Simulation summary

r²SCAN run on Si₀.₇₅Ge₀.₂₅-on-Si(110) heterojunction (remark: the alloy is an ordered stand-in) finished: valence band lineup (Si₀.₇₅Ge₀.₂₅ measured from Si) = 0.18 eV, conduction band lineup (Si₀.₇₅Ge₀.₂₅ measured from Si) = -0.09 eV
HSE run on Si₀.₅Ge₀.₅-on-Ge(001) heterojunction (remark: the alloy is an ordered stand-in) finished: valence band lineup (Si₀.₅Ge₀.₅ measured from Ge) = -0.11 eV, conduction band lineup (Si₀.₅Ge₀.₅ measured from Ge) = -0.22 eV
HSE run on CaF₂-on-Si(111) heterojunction (remark: an idealized interface; this method failed its lab check) finished: valence band lineup (CaF₂ measured from Si) = -7.03 eV, conduction band lineup (CaF₂ measured from Si) = 1.26 eV